First-principles data

We ran r2SCAN on chromium replacing titanium in Cu3Au-type Pt3Ti (on 1 of 8 sublattice sites) (remark: doubtful) and found that its substitution energy is 1.85 eV.
When AlNi4(001) (Imma) (17.8 Å thick film) is calculated with EAM (force field), the surface energy is 1.81 J/m2.
We ran PBEsol on ordered Hf0.5Ti0.5Te2(110) (Imma) (8.3 Å thick film) and found that its density of states within about 0.2 eV of the Fermi level is 0.227 states/eV per atom.
When the (100) surface of SrCu2SiS4 (I-42m) (15.3 Å film) is calculated with PBEsol, the surface energy is 0.42 J/m2.
When ZnCu2SiSe4 (P1) is calculated with PBEsol (remark: doubtful: the gap is so narrow that the bands may be inverted), the electron effective mass is 0.07 m_e.
When NaO2Cl(100) (C2/c) (11.6 Å thick film) is calculated with HSE06, the electron affinity is 1.58 eV.
When AcLi3AsP (C2/m) is calculated with HSE06, the shear modulus (Hill average) is 41.19 GPa, the Young's modulus (Hill average) is 98.51 GPa, the energy of mixing from Li3AcP2 and Li3AcAs2 in the P-3m1 structure is 2.493 meV/atom, the Poisson's ratio (Hill average) is 0.196, the longitudinal speed of sound in a polycrystal is 4.667 km/s and the transverse speed of sound in a polycrystal is 2.870 km/s.
When the (001) surface of KAs (P212121) (17.3 Å film) is calculated with HSE06, the electron affinity is 0.88 eV.
When a neutral Zn vacancy (8-fold site) in Y3Zn9Al2 (C2/m) (28-atom cell) is calculated with r2SCAN, the density of states within about 0.4 eV of the Fermi level is 0.479 states/eV per atom.
When Al4GaInAs6 (Cm) is calculated with SCAN, the computed band gap is 1.64 eV.
When NiCoScGe2(100) (I-4m2) (3.8 Å thick film) is calculated with r2SCAN (remark: doubtful), the magnetic moment is 0.11 μB/atom.
We ran MACE-MPA-0 (machine-learned potential) on AuBe5-type Pt5U and found that its formation energy is -0.54 eV/atom.
When Cu substituting for Ag (12-fold site) in YAg8Al4 (C2/m) (1 in 16) is calculated with PBEsol, the density of states within about 0.4 eV of the Fermi level is 0.343 states/eV per atom.
When Ga7Te10 (R32) is calculated with TM, the computed widest gap near the Fermi level is 1.065 eV and the computed gap between filled and empty levels is 1.065 eV.
We ran SevenNet-0 (machine-learned potential) on CoMo2Ti3 (P4/mmm) and found that its volume is 15.0 Å³/atom.
When Ge2As2Te5 (P-3m1) is calculated with HSE06, the computed widest gap near the Fermi level is 0.512 eV and the computed gap between filled and empty levels is 0.512 eV.